Computed values

NbTe4 in P4/mcc, r2SCAN structure | PBEsol (remark: without dispersion, so weakly bound layers or chains may lie too far apart) | Sharvin conductance per unit area through the (001) plane: 0.254 ×10¹⁵ S/m² | Sharvin conductance per unit area through the (100) plane: 0.114 ×10¹⁵ S/m² | Sharvin conductance per unit area through the (110) plane: 0.116 ×10¹⁵ S/m² | Sharvin conductance per unit area through the (101) plane: 0.204 ×10¹⁵ S/m² | Sharvin conductance per unit area through the (111) plane: 0.178 ×10¹⁵ S/m²
hexagonal La7Ni3 in P63mc, no. 186, at the r2SCAN equilibrium geometry | HSE06 | Sharvin conductance per unit area through the (0001) plane: 0.267 ×10¹⁵ S/m² | Sharvin conductance per unit area through the (10-10) plane: 0.216 ×10¹⁵ S/m² | Sharvin conductance per unit area through the (11-20) plane: 0.221 ×10¹⁵ S/m² | Sharvin conductance per unit area through the (10-11) plane: 0.251 ×10¹⁵ S/m²
orthorhombic Ni2SnP in Pnma, no. 62, r2SCAN-relaxed structure, b < c < a | r²SCAN + SOC | Sharvin conductance per unit area through the (001) plane: 0.335 ×10¹⁵ S/m² | Sharvin conductance per unit area through the (100) plane: 0.373 ×10¹⁵ S/m² | Sharvin conductance per unit area through the (010) plane: 0.609 ×10¹⁵ S/m² | Sharvin conductance per unit area through the (110) plane: 0.617 ×10¹⁵ S/m² | Sharvin conductance per unit area through the (101) plane: 0.348 ×10¹⁵ S/m² | Sharvin conductance per unit area through the (011) plane: 0.565 ×10¹⁵ S/m²
tetragonal MgPt5P in P4/mmm, no. 123, at the r2SCAN equilibrium geometry | LAK | Sharvin conductance per unit area through the (001) plane: 0.472 ×10¹⁵ S/m² | Sharvin conductance per unit area through the (100) plane: 0.481 ×10¹⁵ S/m² | Sharvin conductance per unit area through the (110) plane: 0.487 ×10¹⁵ S/m² | Sharvin conductance per unit area through the (101) plane: 0.491 ×10¹⁵ S/m² | Sharvin conductance per unit area through the (111) plane: 0.494 ×10¹⁵ S/m²
L12 PdCu3 in Pm-3m, no. 221 | HSE06 (remark: not checked against measurements) | Sharvin conductance per unit area through the (001) plane: 0.822 ×10¹⁵ S/m² | Sharvin conductance per unit area through the (110) plane: 0.885 ×10¹⁵ S/m² | Sharvin conductance per unit area through the (111) plane: 0.882 ×10¹⁵ S/m² | ⟨G/A⟩ in the ballistic limit, averaged over all plane normals: 0.856 ×10¹⁵ S/m²
phi-AgIn2 in I4/mcm, r2SCAN structure | PBEsol | Sharvin conductance per unit area through the (001) plane: 0.791 ×10¹⁵ S/m² | Sharvin conductance per unit area through the (100) plane: 0.805 ×10¹⁵ S/m² | Sharvin conductance per unit area through the (110) plane: 0.745 ×10¹⁵ S/m² | Sharvin conductance per unit area through the (101) plane: 0.768 ×10¹⁵ S/m² | Sharvin conductance per unit area through the (111) plane: 0.786 ×10¹⁵ S/m²
Al2Ti in Cmmm, with the a axis shorter than b | HSE06 (remark: not checked against measurements) | Sharvin conductance per unit area through the (001) plane: 0.334 ×10¹⁵ S/m² | Sharvin conductance per unit area through the (100) plane: 0.471 ×10¹⁵ S/m² | Sharvin conductance per unit area through the (010) plane: 0.407 ×10¹⁵ S/m² | Sharvin conductance per unit area through the (110) plane: 0.457 ×10¹⁵ S/m² | Sharvin conductance per unit area through the (101) plane: 0.420 ×10¹⁵ S/m² | Sharvin conductance per unit area through the (011) plane: 0.340 ×10¹⁵ S/m²
tetragonal ZrCuSi2 in P4/nmm, no. 129, at the r2SCAN equilibrium geometry | r²SCAN + SOC | Sharvin conductance per unit area through the (001) plane: 0.370 ×10¹⁵ S/m² | Sharvin conductance per unit area through the (100) plane: 0.540 ×10¹⁵ S/m² | Sharvin conductance per unit area through the (110) plane: 0.496 ×10¹⁵ S/m² | Sharvin conductance per unit area through the (101) plane: 0.531 ×10¹⁵ S/m² | Sharvin conductance per unit area through the (111) plane: 0.497 ×10¹⁵ S/m²
L12 NbRu3 in Pm-3m, no. 221, at the r2SCAN equilibrium geometry | r²SCAN + SOC | Sharvin conductance per unit area through the (001) plane: 1.51 ×10¹⁵ S/m² | Sharvin conductance per unit area through the (110) plane: 1.51 ×10¹⁵ S/m² | Sharvin conductance per unit area through the (111) plane: 1.53 ×10¹⁵ S/m²
hexagonal Cu3Sn in P63/mmc, no. 194 | r2SCAN (remark: not checked against measurements) | Sharvin conductance per unit area through the (0001) plane: 0.718 ×10¹⁵ S/m² | Sharvin conductance per unit area through the (10-10) plane: 0.743 ×10¹⁵ S/m² | Sharvin conductance per unit area through the (11-20) plane: 0.763 ×10¹⁵ S/m² | Sharvin conductance per unit area through the (10-11) plane: 0.772 ×10¹⁵ S/m² | ⟨G/A⟩ in the ballistic limit, averaged over all plane normals: 0.761 ×10¹⁵ S/m²
cubic LiNi2Si in Fm-3m, no. 225 | LAK (remark: not checked against measurements) | Sharvin conductance per unit area through the (001) plane: 1.13 ×10¹⁵ S/m² | Sharvin conductance per unit area through the (110) plane: 1.18 ×10¹⁵ S/m² | Sharvin conductance per unit area through the (111) plane: 1.22 ×10¹⁵ S/m² | ⟨G/A⟩ in the ballistic limit, averaged over all plane normals: 1.18 ×10¹⁵ S/m²
pyrite-type PtBi2, at the r2SCAN equilibrium geometry | LAK (remark: without dispersion, so weakly bound layers or chains may lie too far apart) | Sharvin conductance per unit area through the (001) plane: 0.242 ×10¹⁵ S/m² | Sharvin conductance per unit area through the (110) plane: 0.237 ×10¹⁵ S/m² | Sharvin conductance per unit area through the (111) plane: 0.234 ×10¹⁵ S/m²
trigonal Pt2Al3 in P-3m1, no. 164, at the r2SCAN equilibrium geometry | r²SCAN + SOC | Sharvin conductance per unit area through the (0001) plane: 0.297 ×10¹⁵ S/m² | Sharvin conductance per unit area through the (10-10) plane: 0.471 ×10¹⁵ S/m² | Sharvin conductance per unit area through the (11-20) plane: 0.478 ×10¹⁵ S/m² | Sharvin conductance per unit area through the (10-11) plane: 0.422 ×10¹⁵ S/m²
WCoP in Pnma, r2SCAN structure, axes b < a < c | LAK | Sharvin conductance per unit area through the (001) plane: 0.325 ×10¹⁵ S/m² | Sharvin conductance per unit area through the (100) plane: 0.198 ×10¹⁵ S/m² | Sharvin conductance per unit area through the (010) plane: 0.438 ×10¹⁵ S/m² | Sharvin conductance per unit area through the (110) plane: 0.380 ×10¹⁵ S/m² | Sharvin conductance per unit area through the (101) plane: 0.280 ×10¹⁵ S/m² | Sharvin conductance per unit area through the (011) plane: 0.410 ×10¹⁵ S/m²
orthorhombic TiB in Pnma, no. 62 | PBEsol (remark: not checked against measurements) | Sharvin conductance per unit area through the (001) plane: 0.567 ×10¹⁵ S/m² | Sharvin conductance per unit area through the (100) plane: 0.524 ×10¹⁵ S/m² | Sharvin conductance per unit area through the (010) plane: 1.04 ×10¹⁵ S/m² | Sharvin conductance per unit area through the (110) plane: 0.955 ×10¹⁵ S/m² | Sharvin conductance per unit area through the (101) plane: 0.544 ×10¹⁵ S/m² | Sharvin conductance per unit area through the (011) plane: 0.909 ×10¹⁵ S/m²
cubic La4As3 in I-43d, no. 220, at the r2SCAN equilibrium geometry | LAK (remark: without dispersion, so weakly bound layers or chains may lie too far apart) | Sharvin conductance per unit area through the (001) plane: 0.331 ×10¹⁵ S/m² | Sharvin conductance per unit area through the (110) plane: 0.323 ×10¹⁵ S/m² | Sharvin conductance per unit area through the (111) plane: 0.325 ×10¹⁵ S/m²